Calculated properties

1. V2WC3 (I4/mmm), on the lattice of Ta2WC3: DFT-PBE ⟨dNN⟩ 2.144 Å, ⟨dNN⟩ (V site, 6-fold coordination) 2.222 Å
2. HoTiFe11 (Imm2): DFT-PBE volume per atom 12.9 Å³ per atom